Simulation summary

crystal & space group & case & method & remark & surface energy per unit area [J/m2] & expt. \\
\hline
HfSnO4 & Cmmm & (010) surface, 10.2 Å film & MACE-MPA-0+D3(BJ) (machine-learned potential) & - & 1.43 & - \\
VMoC & I-4m2 & (100) surface, 6.2 Å film & PET-OMAD-S (machine-learned potential) & - & 2.35 & - \\
(100)-oriented orthorhombic PdNiGeSi surface & Pmn2$_{1}$ & 6.8 Å thick film & PBE & doubtful: it includes the strain energy of another functional's geometry & 1.37 & - \\
RhGe & Pnma & (001) surface, 6.5 Å film & r2SCAN & doubtful: it includes the strain energy of another functional's geometry & 1.60 & - \\
rock-salt PbTe & Fm-3m & (001) surface, 9.6 Å film & r2SCAN & doubtful: it includes the strain energy of another functional's geometry & 0.24 & - \\
NiAl & P6/mmm & (10-11) surface, 10.5 Å film & LDA & - & 2.60 & - \\
(010)-oriented orthorhombic TiAs$_{2}$ surface & Pnnm & 9.8 Å thick film & PBEsol & - & 1.18 & - \\
(100)-oriented orthorhombic WCoSi surface & Pnma & 6.0 Å thick film & PW91 & doubtful: it includes the strain energy of another functional's geometry & 2.98 & - \\
(110)-oriented antifluorite Li$_{2}$S surface & - & 6.0 Å thick film & rSCAN & - & 0.59 & - \\
(001)-oriented epsilon-FeSi surface & P2$_{1}$3 & 11.1 Å thick film & r2SCAN & - & 2.05 & - \\
CoPtAl2 & P4/mmm & (110) surface, 6.4 Å film & PBE & - & 1.44 & - \\
(0001)-oriented alpha-quartz SiO$_{2}$ surface & - & 9.1 Å thick film & PBE & doubtful: it includes the strain energy of another functional's geometry & 2.22 & SiO2 (quartz, P3121): mean surface energy 0.78 J/m² (powder) \\
(010)-oriented orthorhombic NiCu$_{2}$ surface & Immm & 8.8 Å thick film & PET-OMat-S (machine-learned potential) & - & 1.91 & - \\
(11$\bar{2}$0)-oriented trigonal InAlN$_{2}$ surface & P3m1 & 10.0 Å thick film & PBEsol+D3 & doubtful: it includes the strain energy of another functional's geometry & 1.74 & - \\
(100)-oriented orthorhombic IrSi surface & - & 8.4 Å thick film & PET-OMAD-S (machine-learned potential) & - & 2.77 & - \\
(11$\bar{2}$0)-oriented rhombohedral AlBNSb surface & R3m & 10.2 Å thick film & LDA & doubtful: it includes the strain energy of another functional's geometry & 0.59 & - \\
(110)-oriented tetragonal BeZnO$_{2}$ surface & I$\bar{4}$2d & 7.6 Å thick film & PBE & - & 1.03 & - \\
(11$\bar{2}$0)-oriented wurtzite InAs surface & - & 4.3 Å thick film & PBE & doubtful: it includes the strain energy of another functional's geometry & 0.36 & InAs (F-43m): surface energy 0.43 J/m² (single crystal, (110) face, indentation) \\
(110)-oriented cubic double perovskite Ba$_{2}$YNbO$_{6}$ surface & - & 6.0 Å thick film & PW91 & doubtful: it includes the strain energy of another functional's geometry & 1.28 & - \\
(100)-oriented anti-Ruddlesden–Popper Ca$_{4}$Bi$_{2}$O surface & - & 4.7 Å thick film & PBEsol & - & 0.73 & - \\
monoclinic ZrO2 & P21/c & (010) surface, 7.9 Å film & CHGNet 0.3.0 (machine-learned potential) & - & 1.59 & ZrO2 (monoclinic, P21/c): mean surface energy 1.9 J/m² (surface enthalpy, derived from experimental data) \\
(010)-oriented orthorhombic Cd$_{2}$ZnSeTe$_{2}$ surface & Imm2 & 10.9 Å thick film & SevenNet-0 (machine-learned potential) & - & 0.20 & - \\
(010)-oriented orthorhombic Ta$_{3}$B$_{4}$ surface & Immm & 6.5 Å thick film & PBE & doubtful: it includes the strain energy of another functional's geometry & 3.70 & - \\
(11$\bar{2}$0)-oriented rhombohedral ZnGeN$_{2}$ surface & R3m & 4.8 Å thick film & PBEsol & - & 1.46 & - \\